Simulation summary

| formula | method | lattice constant a [Å] | experimental value |
|---|---|---|---|
| 3C-GaP | HSE | 5.467 | a = 5.47 Å (zincblende, 298 K) |